Simulation summary

When rutile TiO2 with 2 Ti replaced by In and 1 oxygen vacancy in a supercell of 16 formula units (minimum-energy configuration among those examined, symmetry P1, at zero applied stress) is calculated with r²SCAN+rVV10 (remark: not checked against measurements; the rutile cell can't hold a distortion that may lower it), the average Ti bond length is 1.935 Å, the length of the shortest bond to any titanium atom is 1.767 Å, the effective coordination number (ECoN) of Ti is 5.5, the maximum displacement of titanium atoms from their ideal sites is 0.42 Å, the average In bond length is 2.136 Å and the length of the shortest bond to any indium atom is 2.105 Å.
When anatase-type TiO2 with Ti-site co-doping by 2 Y and 1 Mo per 16 formula units (minimum-energy configuration among those examined, symmetry P1, at zero applied stress) is calculated with r²SCAN+rVV10 (remark: not checked against measurements), the average Ti bond length is 1.938 Å, the effective coordination number (ECoN) of Ti is 5.6, the average Mo bond length is 1.871 Å, the effective coordination number (ECoN) of Mo is 5.3, the average Y bond length is 2.208 Å and the effective coordination number (ECoN) of Y is 5.8.
We ran r²SCAN+rVV10 on (In, P) co-doped rutile TiO2 with 1 In and 1 P on Ti sites in 16 formula units (energetically most favorable arrangement found, stress-free monoclinic cell (Cm)) (remark: not checked against measurements) and found that its average Ti bond length is 1.949 Å, its length of the shortest bond to any titanium atom is 1.826 Å, its effective coordination number (ECoN) of Ti is 5.8, its maximum displacement of titanium atoms from their ideal sites is 0.14 Å, its average P bond length is 1.662 Å and its length of the shortest bond to any phosphorus atom is 1.593 Å.
We ran r²SCAN+rVV10 on an anatase cell of 16 TiO2 units in which neodymium replaces 1 of the titanium atoms and fluorine replaces 1 of the oxygen atoms (minimum-energy configuration among those examined, symmetry P1, at zero applied stress) (remark: not checked against measurements) and found that its average Ti bond length is 1.941 Å, its length of the shortest bond to any titanium atom is 1.805 Å, its effective coordination number (ECoN) of Ti is 5.8, its maximum displacement of titanium atoms from their ideal sites is 0.25 Å, its average Nd bond length is 2.282 Å and its length of the shortest bond to any neodymium atom is 2.195 Å.